Simulation summary

[binary-encounter-Bethe (BEB) theory on Hartree-Fock orbitals with an ωB97M-V threshold] gaseous HfMeF, name: fluoro(methyl)hafnium (remark: not checked against measurements; Hartree-Fock's electronic state may differ from DFT's; the spin-orbit correction may lower a closed shell slightly too much): σ_ion (total, electron impact, 50 eV) = 8.73 Å², σ_ion (total, electron impact, 70 eV) = 8.99 Å², σ_ion (total, electron impact, 100 eV) = 8.63 Å², σ_ion (total, electron impact, 200 eV) = 6.83 Å², σ_ion (total, electron impact, 500 eV) = 4.05 Å², σ_ion (total, electron impact, 1000 eV) = 2.47 Å²
[binary-encounter-Bethe (BEB) theory on Hartree-Fock orbitals with an ωB97M-V threshold] gaseous ZrF(NH2), name: amidofluorozirconium (remark: not checked against measurements; Hartree-Fock's electronic state may differ from DFT's; a ground state's spin is unsure): σ_ion (total, electron impact, 50 eV) = 8.02 Å², σ_ion (total, electron impact, 70 eV) = 8.41 Å², σ_ion (total, electron impact, 100 eV) = 8.23 Å², σ_ion (total, electron impact, 200 eV) = 6.69 Å², σ_ion (total, electron impact, 500 eV) = 4.04 Å², σ_ion (total, electron impact, 1000 eV) = 2.48 Å²